First-principles data

r2SCAN+rVV10 run on hydroxylated (001) surface of monoclinic ZrO2 with 7.5 bridging OH groups per nm², Zr atom (in C9H17N2Zr; bonded to 2 N and 5 C, and to 3 O of the surface) of the adsorbed product of the step O-H* + ZrCp(NMe2)3 → O-Zr(C5H5)(NMe2)2* + HNMe2, adsorbed at an areal density of 0.93/nm² (remark: the product may have lower forms) finished: d_min(Zr–N) = 2.12 Å, longest Zr-N bond distance = 2.26 Å, d_min(Zr–C) = 2.59 Å, longest Zr-C bond distance = 2.63 Å, minimum Zr–O bond distance to the substrate = 2.17 Å, longest Zr–O(surf) bond length = 2.36 Å